Computed values

Formula; Space group; Method; Volume per atom [Å³ per atom]
CuNiF₂; R3̄m; r2SCAN+U+rVV10; 13.8